Compound, Space group, Case, Method, Remark, Result
AlN, P63mc, "interstitial Li at the threading mixed (a+c) dislocation, 1/3⟨11-23⟩(1-100) slip system, dislocation line along [0001], lowest-energy core configuration found, 1 defect per 10.0 Å of dislocation length", HSE06 on r2SCAN geometries, "the same calculation in r2SCAN missed its lab check in Si; the core shifts or is rebuilt, so it depends on the defects' spacing; may not be converged with the cell's size", "defect–dislocation binding energy at midgap E_F, q = 0 at the core and q = +1 in the bulk, positive for attraction 1.53 eV; defect–dislocation binding energy for q = +1, positive for attraction 1.22 eV"
HfZrO4, Pc, "O-site F adjacent to a H interstitial, O site, 1 Hf + 2 Zr neighbours at a mean 2.11 Å, net moment 0 μB at charge 0 and 1 μB at charge -1", HISS, one charge is never the lowest (negative U); from an extrapolated curve; such values missed their lab check, "Franck–Condon shift d_FC in charge state -1, from the geometry of charge state 0 0.99 eV; Huang–Rhys factor in charge state -1, starting from the geometry of charge state 0 29"
the reaction SiH2Cl2* → SiH2Cl* + Cl* on Ru/Si-terminated CsCl-type RuSi(110) precovered with 6.2 CO per nm², -, 0.97 nm² cell, harmonic transition-state theory on rev-vdW-DF2, this method missed its lab check on clean surfaces' barriers, "log₁₀ of the forward rate constant k_f (s⁻¹) at 200 °C 2.4; log₁₀ of the forward rate constant k_f (s⁻¹) at 300 °C 4.2; log₁₀ of the forward rate constant k_f (s⁻¹) at 400 °C 5.4; log10 of the reactive sticking probability at 300 °C, assuming no blocking by the layer -3.2"
OsAl, Pm-3m, "Os-site Na, chemical potentials bounded by the elemental phases or spontaneous vacancy formation, competing compounds not considered", RPBE on r2SCAN geometries, not checked against measurements, heat of solution of bulk sodium at the Os-rich limit 2.29 eV; heat of solution of bulk sodium at the Al-rich limit 1.57 eV